Computed values

At the r2SCAN meta-GGA level, P at the B position in hexagonal Ru$_7$B$_3$ [P6$_3$mc] (16.7% P-doped) shows an a of 7.559 angstrom, a unit-cell parameter c of 4.748 angstrom, an avg. dopant–NN distance (6 neighbors) of 2.272 angstrom and a change in average atomic volume of 3.060 %.
At the PET-OMat-S (machine-learned potential) level, tetragonal Pt$_4$Cu$_2$InGa [I4/mmm] shows a bulk modulus of 176 GPa.
At the GGA-PBEsol level, triclinic TaV$_3$O$_{10}$ [P1] shows a Ta$_2$O$_5$–V$_2$O$_5$ mixing energy (C2/c endmembers as reference) of 7.684 meV atom⁻¹.
At the r2SCAN+rVV10 level, orthorhombic nickel arsenic sulfide [Pca2$_1$] (remark: doubtful: it includes the strain energy of another functional's geometry) shows an E$_f$ of -0.4 eV per atom.
According to optB86b-vdW, trigonal Sc$_3$AsS$_2$ [P-3m1] (remark: doubtful: it includes the strain energy of another functional's geometry) has an E$_f$ of -1.9 eV per atom.
At the HSE06 hybrid DFT level, a neutral vacant Se site (next to 1 Be) in tetragonal BeCdHg$_6$Se$_8$ [P-42m] (relative to the pure elements, supercell of 32 atoms) (remark: doubtful: it includes the strain energy of another functional's geometry) shows a formation energy E$_f$ of 1.6 eV.
At the HSE06 hybrid DFT level, ScZr4In [Cmmm] shows a theoretical bandgap energy of 0.0 eV.
According to rVV10, Ag at the Hf position in 1T-hafnium ditelluride (1 out of 9) has a mean density of states in a window of roughly ±0.4 eV centred on E$_F$ of 0.345 states/eV per atom.
At the r2SCAN+SOC level, the (100) facet of tetragonal LaPdGeP [P4/nmm] (12.5 Å thick film) shows a mean density of states in a window of roughly ±0.2 eV centred on E$_F$ of 0.469 states/eV per atom.
At the r2SCAN meta-GGA level, Ti substituting for V (site 1 of 2) in V3Mo5N8 [P-6m2] (11.1% Ti) shows a mean density of states in a window of roughly ±0.4 eV centred on E$_F$ of 0.452 states/eV per atom.
At the EAM (force field) level, Co2Pt2Ni5 [C2/m] shows a G$_{VRH}$ of 66.09 GPa, a VRH Young's modulus of 178.4 GPa, a Hill-averaged Poisson ratio of 0.350, a longitudinal sound velocity v$_l$ (polycrystalline) of 4.716 km/s, a polycrystalline transverse sound velocity of 2.265 km/s and a Debye temperature Θ$_D$ from the average sound velocity of 336.1 K.
At the GGA-PBEsol level, the (110) facet of cubic Y$_2$IrNi [Fm-3m] (11.9 Å thick film) shows an electron work function of 3.4 eV.
According to PET-OMat-S (machine-learned potential), tetragonal ZrW$_2$MoN$_2$ [P4mm] has a C$_{44}$ of 21.21 GPa and a Hill-averaged Poisson ratio of 0.409.
At the GGA-PBEsol level, Sn at the Bi position in triclinic CoBiAsO$_5$ [P-1] (1 out of 4) (remark: doubtful) shows a theoretical largest eigenvalue gap in the neighborhood of the Fermi level of 0.525 eV.
According to r2SCAN meta-GGA, a sheet of Th2S2SeH2 has an ionisation energy of 7.5 eV.
At the SevenNet-0 (machine-learned potential) level, orthorhombic Sn$_4$Ge$_3$Si$_3$ [Imm2] shows an E$_f$ of 0.1 eV per atom.
At the HSE06 hybrid DFT level, S substituting for Sb (site 1 of 2) in Ga7As5Sb2 [Cm] (1 in 6) (remark: doubtful) shows a substitutional energy of -0.1 eV.
At the r2SCAN meta-GGA level, a film with its surfaces parallel to the (100) planes of BaAu$_3$Ge (slab thickness of about 12 Å, indexed in the ordered cell, Au atoms nearest the surface replaced with Ag) shows a mean density of states in a window of roughly ±0.2 eV centred on E$_F$ of 0.468 states/eV per atom.
According to vdW-DF3-opt1, the (101) facet of tetragonal HfPd$_5$In$_4$ [P4/mmm] (9.7 Å thick film) (remark: doubtful: it includes the strain energy of another functional's geometry) has a specific surface energy of 1.5 J/m².
According to vdW-DF-C09, monoclinic In$_2$Ga$_5$GeP$_2$Sb$_6$ [Cm] (middle dopant pair) (remark: doubtful: it includes the strain energy of another functional's geometry) has a pair interaction energy E$_{int}$ (negative values indicate attraction) of -0.228 eV.
At the HSE06 hybrid DFT level, a film with its surfaces parallel to the (100) planes of CuBiO$_3$ (slab thickness of about 10 Å, indexed in the ordered cell, Bi atoms nearest the surface replaced with P) (remark: doubtful) shows a theoretical bandgap energy of 0.3 eV.
According to GGA-PBEsol, MnFe6PtNi2 [P4mm] (remark: doubtful: it relaxed to a cell whose proportions differ from the given one's by over 8%) has a C$_{13}$ of 145.5 GPa, a C$_{33}$ of 274.3 GPa, a C$_{44}$ of 78.79 GPa, a maximum local spin moment of 2.638 Bohr magnetons and a Hill-averaged Poisson ratio of 0.328.
At the r2SCAN meta-GGA level, monoclinic Zr$_2$Mo$_3$Si$_4$ [P2$_1$/c] shows an a of 6.701 angstrom, a cell parameter along the b axis of 6.739 angstrom and a unit-cell parameter c of 6.594 angstrom.
According to r2SCAN meta-GGA, a neutral vacant Ti site in tetragonal ScTi$_2$PtN [I4/mcm] (relative to the pure elements, supercell of 30 atoms) has a formation energy E$_f$ of 3.6 eV.
At the HSE06 hybrid DFT level, monoclinic MgPbS$_2$ [C2/m] shows a theoretical bandgap energy of 1.8 eV.
At the r2SCAN meta-GGA level, tetragonal NaAg$_2$PS$_4$ [I-42m] shows a V/N of 23 Å3/atom.
At the GGA-PBEsol level, orthorhombic FeCo$_3$B$_2$ [Fmm2] (remark: doubtful: the cell and its end members may not have kept one structure) shows a Fe$_2$B–Co$_2$B mixing energy (I4/mcm endmembers as reference) of 2.706 meV atom⁻¹.
At the GGA-PBEsol level, a film with its surfaces parallel to the (0001) planes of Mg$_4$IrCu$_2$ (slab thickness of about 14 Å, indexed in the ordered cell, Mg atoms nearest the surface replaced with In) shows a mean density of states in a window of roughly ±0.2 eV centred on E$_F$ of 0.452 states/eV per atom.
At the r2SCAN meta-GGA level, a neutral H interstitial in La5Zn3 [P4/mmm] (32-atom cell, Zn-rich) shows a formation energy E$_f$ of -1.0 eV.
According to r2SCAN+rVV10, the (100) facet of monoclinic Co$_2$PtNi$_3$Al$_6$ [P2/m] (6.1 Å thick film) has an electron work function of 4.8 eV.
At the r2SCAN meta-GGA level, a neutral C vacancy in Y8C3NS4 [R-3m] (32-atom cell, from the pure elements) shows a formation energy E$_f$ of 2.1 eV.
According to r2SCAN meta-GGA, the (100) surface of InGa4As2Sb3 [I-4m2] (4.3 Å film) has a ⟨d$_{NN}$⟩ of 2.514 angstrom, a film thickness (nucleus to nucleus) of 3.626 angstrom and a smallest interatomic separation of 2.383 angstrom.